{"compound": "AgVZr₂N", "space_group": "P4/mmm", "method": "r2SCAN", "mean Bader charge (Zr) [e]": 1.51, "mean Bader charge (V) [e]": 0.73, "mean Bader charge (Ag) [e]": -1.71, "mean Bader charge (N) [e]": -2.03}
{"compound": "Bi₃Ni₄La₄Sb₅", "space_group": "P4̄m2", "method": "r2SCAN+rVV10", "plasma frequency [eV]": 3.66, "rms Fermi velocity [×10⁵ m/s]": 4.57, "resistivity times mean free path [×10⁻¹⁶ Ω m²]": 18.9, "lowest plasma frequency [eV]": 1.84, "highest plasma frequency [eV]": 4.29, "resistivity times mean free path along best axis [×10⁻¹⁶ Ω m²]": 14.2}